formula	symmetry	case	theory	result
Ag2AuRhS4	Pbam	-	HSE06 hybrid DFT	calculated band gap E_g 1.4 eV
Cu2PbO2	C2/c, monoclinic	temperature: 300	Boltzmann equation in r2SCAN+U	κ_l,avg at T = 300 K from r²SCAN+U 2.68 W/m·K; κ_lat along the lowest-conductivity axis (T = 300 K, BTE, r²SCAN+U) 2.35 W/m·K; r2SCAN+U Boltzmann-transport phonon thermal conductivity anisotropy factor (highest/lowest direction) at T = 300 K 1.36; mean relative phonon linewidth at 300 K (BTE, r2SCAN+U) 2.40 %; κ_C/(κ_P + κ_C) at T = 300 K (r2SCAN+U phonon BTE) 6.00 %
AgCu7	Pmmm, orthorhombic	-	linear response in r2SCAN	total EPC strength 0.13
Fe4MnTa3Sb4	P-43m, cubic	-	r2SCAN meta-GGA	elastic shear modulus 89 GPa; E 223 GPa